When a Zn atom (bonded to 4 O; 3.39 Å from the defect) at an O vacancy holding one H (charge -1; as H on metal; the missing O was bonded to 3 In and 1 Zn; nearest metals Zn at 1.5 Å, Zn at 1.7 Å, Zn at 1.8 Å, Zn at 2.4 Å and Zn at 3.2 Å) in a-InGaZnO4 is calculated with r²SCAN (remark: not checked against measurements; a learned potential made the glass; metals trap two of the electrons, and in HSE06 such forms are almost never as stable as charge +1; includes a lasting rearrangement of the glass; without the cell's charged background, about 0.2 eV higher per unit of positive charge; with the core hole its sign may differ), the initial-state Zn 1s core-level shift (CLS) from the mean Zn binding energy in the defect-free film is -0.02 eV and the initial-state Zn 1s core-level binding energy shift relative to the same atom in the defect-free structure is 0.03 eV.